Calculated properties

According to DFT-r2SCAN, the (10-11) SnBr2 surface [P63/m] (t_film = 8.1 Å) has a specific surface energy of 0.09 J/m².

At the HSE12s level, the (311) BaBi3 surface [Pm-3m] (t_film = 9.1 Å) (remark: doubtful: it includes the strain energy of another functional's geometry) shows a specific surface energy of 0.27 J/m².

At the r2SCAN+SOC level, the (101) Nb4VGa3 surface [I4/mcm] (t_film = 11.1 Å) (remark: doubtful: it includes the strain energy of another functional's geometry) shows a specific surface energy of 2.34 J/m².

According to MACE-MPA-0 (machine-learned potential), the (10-10) Cu5In surface [P-62m] (t_film = 4.0 Å) has a specific surface energy of 1.39 J/m².

According to PET-OMAD-S (machine-learned potential), the (010) La2PdGe2 surface [C2/m] (t_film = 8.8 Å) has a specific surface energy of 1.11 J/m².

At the r2SCAN+D4+SOC level, the (100) In4AlP4Sb surface [Imm2] (t_film = 8.4 Å) (remark: doubtful: it includes the strain energy of another functional's geometry) shows a specific surface energy of 0.74 J/m².

At the optB88-vdW level, the (010) surface of Y2Rh2Zn [Immm] (11.6 Å film) (remark: doubtful: it includes the strain energy of another functional's geometry) shows a specific surface energy of 1.71 J/m².

According to DFT-PBEsol, the (10-10) surface of Sc4Pd2AuGa [R-3m] (6.7 Å film) has a specific surface energy of 1.48 J/m².

According to DFT-r2SCAN, the (100) surface of LaPtGe3 [P2/m] (12.7 Å film) has a specific surface energy of 1.06 J/m².

At the DFT (LDA) level, the (11-20) surface of InAl2PSb2 [P3m1] (10.7 Å film) shows a specific surface energy of 0.53 J/m².

According to DFT-r2SCAN, the (010) surface of AuAlS2 [P2/c] (10.6 Å film) has a specific surface energy of 0.24 J/m².

According to DFT-r2SCAN, the (11-20) surface of LuTeH [P-6m2] (5.8 Å film) has a specific surface energy of 0.87 J/m².

At the r2SCAN+SOC level, the (001) surface of Ti3Ta2C4 [C2/m] (6.5 Å film) (remark: doubtful: it includes the strain energy of another functional's geometry) shows a specific surface energy of 2.74 J/m².

According to PET-OMat-S (machine-learned potential), the (100) surface of RhCo2 [P4/nmm] (6.5 Å film) has a specific surface energy of 2.33 J/m².

According to r2SCAN+rVV10, the (100) CoPt3Ni2 surface [C2/m] (t_film = 12.9 Å) has a specific surface energy of 2.05 J/m².

According to PET-OMat-S (machine-learned potential), the (101) NiAu2Zn3 surface [P4/mmm] (t_film = 8.6 Å) has a specific surface energy of 1.00 J/m².

At the DFT-r2SCAN level, the (100) NiAg2Al4 surface [I4mm] (t_film = 7.1 Å) (remark: doubtful: it includes the strain energy of another functional's geometry) shows a specific surface energy of 1.15 J/m².

According to DFT-HSE06, the (001) Bi2SO6 surface [C2/c] (t_film = 15.6 Å) has a specific surface energy of 0.31 J/m².

According to r2SCAN+SOC, the (110) surface of CoNi5 [P4/mmm] (5.2 Å film) (remark: doubtful: it includes the strain energy of another functional's geometry) has a specific surface energy of 2.55 J/m².

According to DFT (LDA), the (101) Ag4Sn surface [I4/m] (t_film = 10.6 Å) (remark: doubtful: it includes the strain energy of another functional's geometry) has a specific surface energy of 1.07 J/m².

According to DFT-r2SCAN, the (100) BaMgAsF surface [P4/nmm] (t_film = 8.7 Å) has a specific surface energy of 0.80 J/m².

At the DFT-HSE06 level, the (100) Pd5Sn surface [C2/m] (t_film = 16.5 Å) (remark: doubtful: it includes the strain energy of another functional's geometry) shows a specific surface energy of 1.42 J/m².

According to DFT-PBEsol, the (101) NbV4Mn5 surface [P4/mmm] (t_film = 11.3 Å) has a specific surface energy of 3.58 J/m².

According to DFT-HSE06, the (11-20) MgTi2C surface [R3m] (t_film = 9.2 Å) (remark: doubtful: it includes the strain energy of another functional's geometry) has a specific surface energy of 2.17 J/m².